DFT results

Q: What does r2SCAN on HSE06 geometries give for molybdenum at the indium position neighboring an oxygen self-interstitial in cubic In2O3 (q = 0, S = 1/2, 6-fold coordinated In site with a mean O–In distance of 2.19 Å, approximate C1 symmetry)?
A: The net spin on all the In atoms is 0.05 electrons, the net spin on all the Mo atoms is 0.81 electrons and the net spin on all the O atoms is 0.14 electrons.

Q: What does HSE06 give for S on P's site next to a vacancy of P in zinc-blende InP (space group F-43m) (charge +1, spin 1/2, about C1 symmetry) (remark: this charge is never the stable one)?
A: The net spin on all the In atoms is 0.67 electrons, the net spin on all the P atoms is 0.31 electrons and the net spin on all the S atoms is 0.02 electrons.